| Crystal | System | Functional | Remark | Result |
|---|---|---|---|---|
| Zn<sub>2</sub>SnO<sub>4</sub> (P<sub>4122</sub>) with a 3.12% Ce fraction on the Zn sublattice (7.7×10²⁰ cm⁻³) | periodic array of neutral dopants, site beside 4 O, at the undoped r2SCAN lattice, no spin-orbit coupling | LAK on r2SCAN geometries | the same calculation in HSE06 missed its lab check; the relaxation didn't fully converge | Drude effective mass in the c direction of the dopant-free host with the same number of electrons in rigid bands 0.403 m0; conductivity effective mass perpendicular to c (pristine host, rigid-band model, same electron density) 0.398 m0 |
| R3m phase of InGaZnO<sub>4</sub> with germanium impurities occupying 4% of the zinc lattice sites (4.9×10²⁰ per cm³) | crystal with Ga and Zn in separate layers, periodic array of neutral dopants, at the undoped r2SCAN lattice, no spin-orbit coupling | TASK on r2SCAN geometries | the same calculation in HSE06 missed its lab check | Drude effective mass in the c direction of the dopant-free host with the same number of electrons in rigid bands 0.444 m0; conductivity effective mass perpendicular to c (pristine host, rigid-band model, same electron density) 0.415 m0 |
| γ-InSe (R3m) with Zn on 6.25% of the In sites (1.1×10²¹ cm⁻³) | bulk layered crystal, periodic array of neutral dopants, site beside 3 Se and 1 In (in its layer's lower half, along z), at the undoped r2SCAN+rVV10 lattice, site symmetry 3m, no spin-orbit coupling | TASK on r2SCAN+rVV10 geometries | the same calculation in HSE06 missed its lab check; another form is close in energy, and other methods may prefer it | optical effective mass along c of the undoped host in the rigid-band approximation at the same hole concentration 0.356 m0; rigid-band basal-plane (⊥ c) hole optical mass of the dopant-free host at the same carrier concentration 1.32 m0 |
| 1.4×10²¹ cm⁻³ Cd-doped InAlP<sub>2</sub> (P-4m2 host, In-site dopant fraction 12.5%) | ordered alloy, periodic array of neutral dopants, at the undoped r2SCAN lattice, no spin-orbit coupling | TASK on r2SCAN geometries | the same calculation in HSE06 missed its lab check | optical effective mass along c of the undoped host in the rigid-band approximation at the same hole concentration 0.706 m0; rigid-band basal-plane (⊥ c) hole optical mass of the dopant-free host at the same carrier concentration 0.662 m0 |
| hexagonal 2H-MoSe<sub>2</sub> (P63/mmc) with Mo sites 4.17% occupied by Ti (6.7×10²⁰ dopants/cm³) | bulk layered crystal, periodic array of neutral dopants, at the undoped r2SCAN+rVV10 lattice, no spin-orbit coupling | r2SCAN on r2SCAN+rVV10 geometries | the same calculation in HSE06 missed its lab check | optical effective mass along c of the undoped host in the rigid-band approximation at the same hole concentration 1.34 m0; rigid-band basal-plane (⊥ c) hole optical mass of the dopant-free host at the same carrier concentration 0.893 m0 |
| Zn2SnO4 (P4122) with Ge on 3.12% of the Zn sites (7.7×10²⁰ cm⁻³) | periodic array of neutral dopants, site beside 6 O, at the undoped r2SCAN lattice, site symmetry 2, no spin-orbit coupling | TASK on r2SCAN geometries | the same calculation in HSE06 missed its lab check; another form is close in energy, and other methods may prefer it | Drude effective mass in the c direction of the dopant-free host with the same number of electrons in rigid bands 0.482 m0; conductivity effective mass perpendicular to c (pristine host, rigid-band model, same electron density) 0.489 m0 |
| B-doped Si<sub>3</sub>Ge (P-4m2, 1.04% of Si sites substituted, 3.8×10²⁰ cm⁻³) | ordered alloy, periodic array of neutral dopants, site beside 4 Si, at the undoped r2SCAN lattice, site symmetry -42m, no spin-orbit coupling | DFT (r2SCAN) | the same calculation in HSE06 missed its lab check; another form is close in energy, and other methods may prefer it | optical effective mass along c of the undoped host in the rigid-band approximation at the same hole concentration 0.322 m0; rigid-band basal-plane (⊥ c) hole optical mass of the dopant-free host at the same carrier concentration 0.325 m0 |